crystal	space group	functional	result
monoclinic CaAuScTe3	P21/m	r2SCAN+rVV10	Vzz at the Au nucleus 11.0 ×10²¹ V/m²; asymmetry parameter η of the Au EFG tensor 0.63
monoclinic CrNi8Ir2	C2/m	r2SCAN meta-GGA	Ir quadrupolar coupling magnitude 32.3 MHz; highest nuclear quadrupole resonance frequency of iridium 16.3 MHz